According to HSE06, an interstitial Fe atom (Fe$_\text{i}$) in zinc blende ZnSe (+1 charge state with 3 unpaired e⁻) has a distance from Fe to Zn (the 3 nearest Zn) of 2.63 Å, a stretching force constant between Fe and Zn (the 3 nearest Zn) of 2.2 eV/Å², a distance from Fe to Zn (the 4th nearest Zn) of 2.68 Å, a stretching force constant between Fe and Zn (the 4th nearest Zn) of 2.2 eV/Å², a distance from Fe to Se (the 3 nearest Se) of 2.78 Å and a stretching force constant between Fe and Se (the 3 nearest Se) of 0.7 eV/Å².